Calculated properties

Task: estimate the PBEsol on r²SCAN geometries result for Pt substituting for Rh in RhSi in Pnma (remark: not checked against measurements).
Answer: solution energy (against bulk Pt and bulk Rh) 0.21 eV

Q: What does DD-PBE0 on r²SCAN geometries give for an excess Mo atom in non-crystalline ZrSiO₄ (q = +2, EF = Eg/2 above the VBM, average of the lowest-energy sites of all cells) (remark: not checked against measurements; a learned potential made the glass)?
A: The solution energy (against a free Mo atom) is -4.56 eV.

Task: estimate the r²SCAN result for Sb substituting for Mo in CMo₂ in Pbcn (remark: not checked against measurements).
Answer: solution energy (against bulk Sb and bulk Mo) 4.08 eV

Task: estimate the PBEsol on r²SCAN geometries result for Ni substituting for Ta in N₅Ta₄ in I4/m (remark: not checked against measurements).
Answer: solution energy (against bulk Ni and bulk Ta) 3.61 eV

Task: estimate the PBEsol on r²SCAN geometries result for La substituting for Ti in NTi₂ in P4₂/mnm (rich limits from the elemental reference phases or the onset of spontaneous vacancy formation, neglecting secondary compound phases) (remark: not checked against measurements).
Answer: solution energy (Ti-rich, La from bulk La) 4.26 eV and solution energy (N-rich, La from bulk La) 2.05 eV

Q: What does PBEsol on rescaled r²SCAN geometries give for He trapped at a vacancy of Al in Al₂Au in Fm3̄m (He at Al vacancy, 7 Al and 6 Au neighbours, vacancy formation included, He gas and elemental Al references) (remark: not checked against measurements; a site further from the vacancy may bind it more)?
A: The solution energy (without zero-point energy) is 2.87 eV and the solution energy (with zero-point energy from r2SCAN) is 2.95 eV.

Task: estimate the RPBE on r²SCAN geometries result for Cd substituting for Mo in Mo₃Si in Pm3̄n (rich limits from the elemental reference phases or the onset of spontaneous vacancy formation, neglecting secondary compound phases) (remark: not checked against measurements).
Answer: solution energy (Mo-rich, Cd from bulk Cd) 3.37 eV and solution energy (Si-rich, Cd from bulk Cd) 2.97 eV

Q: What does RPBE on r²SCAN geometries give for Ni substituting for Ta in N₃Ta₄ in I4/mmm (B1-derived structure with ordered vacancies, energetically preferred inequivalent site) (remark: not checked against measurements)?
A: The solution energy (against bulk Ni and bulk Ta) is 1.21 eV.

Q: What does PBEsol on r²SCAN geometries give for Ir substituting for Co in CoSi₂ in Fm3̄m (rich limits from the elemental reference phases or the onset of spontaneous vacancy formation, neglecting secondary compound phases) (remark: not checked against measurements)?
A: The solution energy (Co-rich, Ir from bulk Ir) is 0.28 eV and the solution energy (Si-rich, Ir from bulk Ir) is -1.45 eV.

Task: estimate the optB86b-vdW on r²SCAN geometries result for Ca substituting for Al in Al₃Sc in Pm3̄m (remark: not checked against measurements).
Answer: solution energy (against bulk Ca and bulk Al) 1.82 eV

Q: What does r²SCAN+rVV10 on rescaled r²SCAN geometries give for He trapped at a vacancy of Ti in TiAl3 in I4/mmm (He next to 12 Al, including the vacancy's formation, He taken from He gas, removed Ti referred to the pure element) (remark: not checked against measurements)?
A: The solution energy (without zero-point energy) is 3.72 eV and the solution energy (with zero-point energy from r2SCAN) is 3.80 eV.

Q: What does RPBE on rescaled r²SCAN geometries give for He trapped at a vacancy in Ta in Im3̄m (He coordinated by 14 Ta, vacancy formation energy included, referenced to He gas) (remark: not checked against measurements)?
A: The solution energy (without zero-point energy) is 4.75 eV and the solution energy (with zero-point energy from r2SCAN) is 4.80 eV.

Q: What does DD-PBE0 on r²SCAN geometries give for a single Tl impurity in porous organosilicate glass (SiCOH) with methyl groups numbering two-thirds of the Si atoms (defect charge 0, energetically preferred site of each cell, arithmetic mean over cells) (remark: not checked against measurements; the glass is a bond-switching model)?
A: The solution energy (against a free Tl atom) is -0.16 eV.

Q: What does optB86b-vdW on r²SCAN geometries give for a substitutional Bi dopant in Zr in P6₃/mmc (remark: not checked against measurements)?
A: The solution energy (against bulk Bi) is -0.70 eV.

Task: estimate the r²SCAN result for Hf on Ti's site in TiSi2 in Cmcm (rich limits set by the pure elements or spontaneous vacancies, ignoring other compounds) (remark: not checked against measurements).
Answer: solution energy (Ti-rich, Hf from bulk Hf) -0.06 eV and solution energy (Si-rich, Hf from bulk Hf) -1.47 eV

Q: What does r²SCAN give for N trapped at a vacancy of Ru in O₂Ru in P4₂/mnm (N–O coordination 1, one O shifted from its own site onto the Ru sublattice, vacancy formation included, N supplied by NH₃ giving off H₂, removed Ru referenced to the element) (remark: not checked against measurements; run without spin, though r2SCAN would give the crystal moments)?
A: The solution energy (without zero-point energy) is 5.99 eV and the solution energy (with zero-point energy) is 5.61 eV.